formula, system, functional, remark, result
the aqueous cleavage of the Ge-O bond of Ge(OH)2F-OSiH3 (a cluster model of SiGe's oxide) by HF with H3O⁺, "3 further explicit waters, etchant at 1 mol/L, its parts already together, associative path", PBE0-D3(BJ)/SMD//B3LYP-D4, this method missed its lab check, "Gibbs energy barrier at 25 °C (largest rise from the reactants or any minimum reached first) 45.0 kJ/mol; log10 of the Eyring rate per bond in s⁻¹ (25 °C, 1 mol/L of preassociated etchant) 4.9"
the aqueous cleavage of the B-F bond of [B(OH)2F-F]⁻ by OH⁻, "3 further explicit waters, etchant at 1 mol/L, dissociative path", DLPNO-CCSD(T)/CBS//B3LYP-D4 plus ωB97M-V/SMD solvation, this method missed its lab check; continuum solvation is poor at so high a charge, "Gibbs energy barrier at 25 °C (largest rise from the reactants or any minimum reached first) 84.5 kJ/mol; log10 of the Eyring rate per bond in s⁻¹ (25 °C, 1 mol/L of etchant) -2.0"
the aqueous cleavage of the Si-Si bond of SiH(GeH3)(SiH3)-SiH3 (a cluster model of SiGe) by OH⁻, "3 further explicit waters, etchant at 1 mol/L, associative path", r2SCAN-D4/SMD//B3LYP-D4, this method missed its lab check, "Gibbs energy barrier at 25 °C (largest rise from the reactants or any minimum reached first) 66.6 kJ/mol; log10 of the Eyring rate per bond in s⁻¹ (25 °C, 1 mol/L of etchant) 1.1"
HO2⁻-induced Ge–Si scission in GeH2(SiH3)-SiH3 (a cluster mimicking SiGe) in aqueous medium via a pathway that preserves the reagent's O–O bond, "with 3 extra water molecules treated explicitly, 1 mol L⁻¹ etchant, direct pathway involving no adduct", ωB97M-V/SMD//B3LYP-D4, "this method missed its lab check; rough, as its top isn't a saddle; ωB97M-V's barriers for Ge and SiGe are far above those from measured etch rates", "Gibbs energy barrier at 25 °C (largest rise from the reactants or any minimum reached first) 118.7 kJ/mol; log10 of the Eyring rate per bond in s⁻¹ (25 °C, 1 mol/L of etchant) -8.0; log10 of the second-order Eyring rate constant per bond in L mol⁻¹ s⁻¹ (25 °C, dilute limit) -8.0"